DFT results

* Mg3Cd4HgTe8 (Pm): revPBE theoretical minimum direct band gap 1.127 eV